First-principles data

Within DD-PBE0 on HSE06 geometries, Mg on Si's site next to a vacancy of Si in 4H-SiC [P63mc] (4H polytype, charge +1, spin 3/2, on the quasi-cubic site of Si and the quasi-cubic site of Si, about C1 symmetry) (remark: such values missed their lab check; a state with opposed spins is lower; the ground state is unsure; not corrected for spin contamination; values under 150 MHz may be the supercell's) is found to have an axial ZFS D_SS from the spin-spin interaction alone of -945 MHz and a magnitude of the transverse zero-field splitting from dipolar spin-spin coupling alone of 63 MHz. Within DD-PBE0 on HSE06 geometries, a lattice vacancy (VC) in C [Fd-3m] (charge state -2, S = 1, approximately C_3v symmetry) (remark: such values missed their lab check; not corrected for spin contamination) is found to have an axial ZFS D_SS from the spin-spin interaction alone of 3299 MHz and a magnitude of the transverse zero-field splitting from dipolar spin-spin coupling alone of 0.00 MHz.